DFT results

1. rocksalt CaO with 2 Ca replaced by Be in a supercell of 16 formula units, single quasirandom supercell with P-1 symmetry at zero stress: PBEsol (remark: not checked against measurements) softest optical mode frequency at Γ (32 atoms per cell, LO-TO splitting not included) 127 cm^-1, Gamma-point frequency of the top optical branch (32-atom cell, nonanalytic term omitted) 820 cm^-1
2. anatase TiO2 with 3 B for Ti and 1 interstitial B in 12 formula units, lowest arrangement found, stress-free, space group P1: PBEsol (remark: not checked against measurements) softest optical mode frequency at Γ (37 atoms per cell, LO-TO splitting not included) 84 cm^-1, Gamma-point frequency of the top optical branch (37-atom cell, nonanalytic term omitted) 1365 cm^-1